Simulation summary

* lithium and hafnium co-doped GaN, hexagonal BN-like polymorph with planarity enforced, 2.08% and 4.17% of cation sites respectively, zero stress, one Ga45Hf2LiN48 special quasirandom structure (SQS): HSE06 on r2SCAN+rVV10 geometries (remark: this method missed its lab check) theoretical band gap (counting any defect levels) 2.62 eV
* Si-H cleavage by HF2⁻(aq) in SiH(SiH3)F-H (cluster model for Si), extra explicit waters: 3, etchant: 1 M, mechanism: associative: B3LYP-D4/C-PCM (remark: this method missed its lab check) Gibbs energy change at 25 °C on going from the structure at the foot of the ωB97M-V barrier to the one at its top 72.2 kJ/mol
* cubic zinc telluride, P_Te, q = -1: r2SCAN diagonal element of the isotropic on-site force-constant matrix of P 11.2 eV/Å²
* unsupported 6-cation-layer Hf0.5Zr0.5O2 (111) slab cleaved from the monoclinic P21/c phase, Hf and Zr in alternate planes, bare, doped with 1 Si for Hf per 49 Å² cell, dopants in the outermost cation layer: r2SCAN on r2SCAN+rVV10 geometries (remark: the same calculation in r2SCAN+rVV10 missed its lab check; includes a lasting rearrangement of the host) E_seg(Si) relative to a mid-film site (negative means segregation is preferred) -1.817 eV per Si